Relaxed structures from a DFT study of the etch step (*Ge)SiHCl2 + HCl(g) → *GeH + SiHCl3(g) (HCl breaking the last Si-Ge back bond) on Ge(111), with one H on each top Ge atom

They can include metastable forms, forms that only their symmetry keeps from distorting, and reference structures, such as a clean host or a free molecule. Many lattices were held, and may come from another functional. Learned potentials proposed many of the starting structures, and made any amorphous part.

A slab (3 Cl, 54 Ge, 19 H and 1 Si atoms), relaxed in r2SCAN+rVV10 with the first 27 atoms held:
77
Lattice="11.9997 0 0 -5.9999 10.3921 0 0 0 27.5" pbc="T T F"
H 0 0 6
H 4 0 6
H 8 0 6
H -2 3.464 6
H 2 3.464 6
H 6 3.464 6
H -4 6.928 6
H 0 6.928 6
H 4 6.928 6
Ge 0 0 7.541
Ge 4 0 7.541
Ge 8 0 7.541
Ge -2 3.464 7.541
Ge 2 3.464 7.541
Ge 6 3.464 7.541
Ge -4 6.928 7.541
Ge 0 6.928 7.541
Ge 4 6.928 7.541
Ge 0 2.309 8.358
Ge 4 2.309 8.358
Ge 8 2.309 8.358
Ge -2 5.773 8.358
Ge 2 5.773 8.358
Ge 6 5.773 8.358
Ge -4 9.237 8.358
Ge 0 9.237 8.358
Ge 4 9.237 8.358
Ge 0.001 2.312 10.796
Ge 3.998 2.31 10.789
Ge 8.004 2.311 10.79
Ge -1.998 5.773 10.796
Ge 1.996 5.771 10.799
Ge 6.004 5.777 10.8
Ge -3.997 9.239 10.799
Ge 0.001 9.236 10.789
Ge 4.007 9.238 10.801
Ge 2.002 1.157 11.612
Ge 6.001 1.155 11.588
Ge 10.002 1.156 11.614
Ge 0 4.618 11.629
Ge 4.003 4.619 11.61
Ge 8.004 4.617 11.614
Ge -1.995 8.082 11.611
Ge 2.004 8.083 11.609
Ge 6.006 8.084 11.636
Ge 5.995 1.15 14.017
Ge 2.006 1.154 14.054
Ge 10.002 1.155 14.057
Ge 0.001 4.617 14.076
Ge 4.007 4.607 14.057
Ge 8.004 4.616 14.056
Ge -1.996 8.086 14.053
Ge 1.996 8.091 14.056
Ge 6.024 8.092 14.09
Ge 4.009 0.002 14.839
Ge 7.99 0.015 14.829
Ge 6.012 3.443 14.831
Ge 4.006 6.927 14.829
Ge 0.005 0.016 14.858
Ge 2.005 3.46 14.852
Ge 10 3.46 14.857
Ge -3.977 6.916 14.857
Ge 0.002 6.93 14.851
H 4.04 0.017 16.387
H 7.943 0.044 16.375
H 0.021 0.058 16.401
H 6.018 3.381 16.376
H 2.018 3.451 16.402
H 9.992 3.452 16.406
H -3.93 6.901 16.4
H 0.003 6.94 16.401
Si 3.898 6.863 17.197
H 2.701 6.175 17.729
Cl 5.54 5.9 17.989
Cl 3.897 8.765 17.989
H 6.719 8.434 18.419
Cl -4.187 9.096 18.533

A slab (3 Cl, 54 Ge, 19 H and 1 Si atoms), relaxed in r2SCAN+rVV10 with the first 27 atoms held:
77
Lattice="11.9997 0 0 -5.9999 10.3921 0 0 0 27.5" pbc="T T F"
H 0 0 6
H 4 0 6
H 8 0 6
H -2 3.464 6
H 2 3.464 6
H 6 3.464 6
H -4 6.928 6
H 0 6.928 6
H 4 6.928 6
Ge 0 0 7.541
Ge 4 0 7.541
Ge 8 0 7.541
Ge -2 3.464 7.541
Ge 2 3.464 7.541
Ge 6 3.464 7.541
Ge -4 6.928 7.541
Ge 0 6.928 7.541
Ge 4 6.928 7.541
Ge 0 2.309 8.358
Ge 4 2.309 8.358
Ge 8 2.309 8.358
Ge -2 5.773 8.358
Ge 2 5.773 8.358
Ge 6 5.773 8.358
Ge -4 9.237 8.358
Ge 0 9.237 8.358
Ge 4 9.237 8.358
Ge 0 2.309 10.795
Ge 4.002 2.31 10.798
Ge 8.003 2.307 10.794
Ge -1.997 5.77 10.794
Ge 2.002 5.766 10.8
Ge 6 5.768 10.798
Ge -3.997 9.235 10.793
Ge 0.001 9.236 10.791
Ge 4.002 9.236 10.795
Ge 2.002 1.152 11.608
Ge 6.004 1.151 11.608
Ge 10.003 1.152 11.616
Ge 0.001 4.615 11.622
Ge 4.003 4.616 11.636
Ge 8.004 4.615 11.612
Ge -1.995 8.079 11.606
Ge 2.002 8.079 11.604
Ge 6.004 8.078 11.61
Ge 2.006 1.144 14.048
Ge 6.004 1.145 14.049
Ge -1.994 8.08 14.045
Ge 1.999 8.081 14.044
Ge 10.002 1.151 14.06
Ge 0.001 4.613 14.065
Ge 4.006 4.615 14.091
Ge 8.009 4.613 14.055
Ge 6.012 8.079 14.055
Ge 1.996 3.448 14.846
Ge 6.019 3.447 14.845
Ge -3.985 6.922 14.838
Ge 0.005 6.925 14.841
Ge 4.003 6.94 14.83
Ge -5.994 10.388 14.841
Ge -1.993 10.384 14.84
Ge 2.004 10.384 14.842
Ge -1.996 3.458 14.855
H 1.957 3.417 16.396
H 6.062 3.405 16.395
H 9.998 3.456 16.404
H -3.957 6.928 16.385
H 0.004 6.936 16.391
H 3.983 6.997 16.372
H -5.984 10.386 16.391
H -1.994 10.38 16.389
H 2.004 10.378 16.393
H 3.923 4.559 17.213
Cl 6.081 5.925 18.53
Si 4.298 4.954 18.571
Cl 2.87 6.182 19.327
Cl 4.456 3.294 19.726

A slab (3 Cl, 54 Ge, 19 H and 1 Si atoms), relaxed in r2SCAN+rVV10 with the first 27 atoms held:
77
Lattice="11.9997 0 0 -5.9999 10.3921 0 0 0 27.5" pbc="T T F"
H 0 0 6
H 4 0 6
H 8 0 6
H -2 3.464 6
H 2 3.464 6
H 6 3.464 6
H -4 6.928 6
H 0 6.928 6
H 4 6.928 6
Ge 0 0 7.541
Ge 4 0 7.541
Ge 8 0 7.541
Ge -2 3.464 7.541
Ge 2 3.464 7.541
Ge 6 3.464 7.541
Ge -4 6.928 7.541
Ge 0 6.928 7.541
Ge 4 6.928 7.541
Ge 0 2.309 8.358
Ge 4 2.309 8.358
Ge 8 2.309 8.358
Ge -2 5.773 8.358
Ge 2 5.773 8.358
Ge 6 5.773 8.358
Ge -4 9.237 8.358
Ge 0 9.237 8.358
Ge 4 9.237 8.358
Ge -0.001 2.314 10.795
Ge 3.997 2.315 10.79
Ge 7.999 2.308 10.789
Ge -1.999 5.773 10.795
Ge 2.001 5.775 10.798
Ge 6.004 5.777 10.799
Ge -4.001 9.242 10.798
Ge 0 9.235 10.789
Ge 4.007 9.236 10.799
Ge 2.002 1.161 11.611
Ge 5.998 1.152 11.589
Ge 9.999 1.155 11.61
Ge 0.003 4.621 11.62
Ge 4.004 4.621 11.617
Ge 8.003 4.615 11.611
Ge -1.998 8.083 11.611
Ge 2.004 8.085 11.609
Ge 6.005 8.081 11.636
Ge 5.995 1.148 14.018
Ge 9.997 1.155 14.05
Ge 2.005 1.155 14.05
Ge 0.002 4.616 14.064
Ge 4.007 4.604 14.065
Ge 8.004 4.616 14.051
Ge -2 8.084 14.053
Ge 1.994 8.087 14.053
Ge 6.018 8.089 14.09
Ge 0.002 0.019 14.843
Ge 4.007 0.001 14.837
Ge 7.99 0.01 14.827
Ge 6.015 3.44 14.832
Ge -1.999 3.46 14.846
Ge -0.002 6.927 14.845
Ge 4.002 6.925 14.833
Ge 2.001 3.458 14.852
Ge -3.982 6.915 14.859
H 4.033 0.014 16.384
H 7.949 0.037 16.374
H 0.015 0.073 16.387
H 2.008 3.448 16.403
H 6.029 3.371 16.376
H 9.999 3.457 16.396
H -3.947 6.896 16.402
H 0 6.935 16.395
Si 3.893 6.863 17.201
H 2.655 6.249 17.729
Cl 5.476 5.827 17.997
Cl 3.971 8.774 17.993
H 6.472 8.873 18.406
Cl -4.275 9.133 18.536

A slab (3 Cl, 54 Ge, 19 H and 1 Si atoms), relaxed in r2SCAN+rVV10 with the first 27 atoms held:
77
Lattice="11.9997 0 0 -5.9999 10.3921 0 0 0 27.5" pbc="T T F"
H 0 0 6
H 4 0 6
H 8 0 6
H -2 3.464 6
H 2 3.464 6
H 6 3.464 6
H -4 6.928 6
H 0 6.928 6
H 4 6.928 6
Ge 0 0 7.541
Ge 4 0 7.541
Ge 8 0 7.541
Ge -2 3.464 7.541
Ge 2 3.464 7.541
Ge 6 3.464 7.541
Ge -4 6.928 7.541
Ge 0 6.928 7.541
Ge 4 6.928 7.541
Ge 0 2.309 8.358
Ge 4 2.309 8.358
Ge 8 2.309 8.358
Ge -2 5.773 8.358
Ge 2 5.773 8.358
Ge 6 5.773 8.358
Ge -4 9.237 8.358
Ge 0 9.237 8.358
Ge 4 9.237 8.358
Ge -0.001 2.311 10.796
Ge 3.997 2.311 10.79
Ge 8.002 2.308 10.79
Ge -1.998 5.772 10.794
Ge 1.999 5.774 10.798
Ge 6.001 5.775 10.8
Ge -4.004 9.238 10.797
Ge 0 9.237 10.788
Ge 4.005 9.237 10.8
Ge 2.001 1.156 11.611
Ge 5.999 1.154 11.59
Ge 10.001 1.154 11.617
Ge 0.002 4.618 11.622
Ge 4.001 4.618 11.615
Ge 8.003 4.616 11.608
Ge -1.999 8.083 11.604
Ge 2.002 8.084 11.61
Ge 6.002 8.08 11.637
Ge 5.995 1.152 14.018
Ge 8.006 4.613 14.048
Ge -1.995 8.084 14.043
Ge 2.002 1.152 14.052
Ge 10.001 1.153 14.06
Ge 0.003 4.616 14.067
Ge 4.007 4.606 14.062
Ge 1.995 8.091 14.056
Ge 6.021 8.089 14.09
Ge 7.988 0.015 14.831
Ge 6.015 3.445 14.832
Ge -3.974 6.914 14.844
Ge 0 6.928 14.846
Ge 4.004 6.927 14.831
Ge -1.992 10.391 14.831
Ge 0.004 0.013 14.861
Ge -1.997 3.461 14.85
Ge 2.003 3.456 14.852
H 0.017 0.046 16.404
H 4.034 0.004 16.379
H 7.934 0.048 16.375
H 2.009 3.442 16.403
H 6.025 3.387 16.378
H 9.998 3.462 16.4
H -3.915 6.894 16.386
H -0.004 6.94 16.396
Si 3.893 6.864 17.199
H 2.74 6.106 17.733
Cl 5.583 5.964 17.988
Cl 3.802 8.754 17.996
H 6.906 8.082 18.433
Cl -4.241 9.04 18.524
